Computed values

At the ωB97X-D3(BJ) level, gaseous Fe(C4H6)(CO)2 (name: (butadiene)dicarbonyliron) (remark: a ground state's spin is unsure) shows a zero-point energy of 2.835 eV.
At the ωB97X-D3(BJ) level, gaseous SnOI2 (name: diiodooxotin) shows a zero-point energy of 0.102 eV.
According to ωB97X-D3(BJ), gaseous GeF(NH2)2⁺ (singlet, cation of: diamidofluorogermanium) has a zero-point energy of 1.493 eV, a lowest harmonic wavenumber of 186 cm-1 and a highest harmonic wavenumber of 3696 cm-1.
According to ωB97X-D3(BJ), gaseous AlMe(nBu)⁻ (singlet, anion of: butyl(methyl)aluminium) has a zero-point energy of 4.214 eV.
At the ωB97X-D3(BJ) level, gaseous Y(EtCp)3⁻ (doublet, anion of: tris(ethylcyclopentadienyl)yttrium) (remark: more diffuse functions might bind the anion more) shows a zero-point energy of 11.452 eV.
At the ωB97X-D3(BJ) level, gaseous SeMe2 (name: dimethylselenium) shows a zero-point energy of 2.045 eV.
At the ωB97X-D3(BJ) level, gaseous PbOF (name: fluorooxolead) shows a zero-point energy of 0.076 eV.
According to ωB97X-D3(BJ), gaseous SnMeEt (name: ethyl(methyl)tin) has a zero-point energy of 2.701 eV.
At the ωB97X-D3(BJ) level, gaseous InEt2Cl⁺ (doublet, cation of: chlorodiethylindium) shows a zero-point energy of 3.520 eV.
According to ωB97X-D3(BJ), gaseous LuCl⁺ (doublet, cation of: lutetium monochloride) has a zero-point energy of 0.026 eV and a harmonic wavenumber of 427 cm-1.
According to ωB97X-D3(BJ), gaseous Ge(allyl)Cl3 (name: (allyl)trichlorogermane) has a zero-point energy of 2.062 eV.
At the ωB97X-D3(BJ) level, gaseous TeCl(NMe2) (name: chloro(dimethylamido)tellurium) shows a zero-point energy of 2.287 eV.